Computed values

| Crystal | Theory | Remark | log10 of the high-pressure-limit rate constant (cm³ molecule⁻¹ s⁻¹) at 100 °C | log10 of the high-pressure-limit rate constant (cm³ molecule⁻¹ s⁻¹) at 200 °C | log10 of the high-pressure-limit rate constant (cm³ molecule⁻¹ s⁻¹) at 300 °C | log10 of the high-pressure-limit rate constant (cm³ molecule⁻¹ s⁻¹) at 400 °C |
|---|---|---|---|---|---|---|
| gas-phase reaction W(CH3O)2F4 + CH3OH → W(CH3O)3F3 + HF | transition-state theory with Eckart tunneling on PBE0-D3(BJ)//ωB97X-D3(BJ) | the same calculation in ωB97M-V missed its lab check on rates | -22.6 | -21.0 | -20.0 | -19.2 |